At the r2SCAN+rVV10 level, cubic GaP (110) on top of perovskite YScO3 (100) shows a work of separation of 1.41 J m⁻², a minimum interfacial distance of 1.93 Å and an interface dipole of 1.35 eV.

According to r2SCAN+rVV10, cubic BaSnO3 (110) on top of rhombohedral BaGeF6 (01-12) has a work of separation of 0.78 J m⁻², a minimum interfacial distance of 2.20 Å and an interface dipole of 0.14 eV.

At the r2SCAN+rVV10 level, bcc Cr (110) on top of monoclinic As2Te3 (001) (remark: this method failed a lab check: work of separation) shows a work of separation of 2.39 J m⁻².

At the r2SCAN+rVV10 level, rhombohedral Bi2Se3 (0001) on top of orthorhombic SrV2O6 (100) shows a work of separation of 0.13 J m⁻², a minimum interfacial distance of 2.83 Å and an interface dipole of -0.53 eV.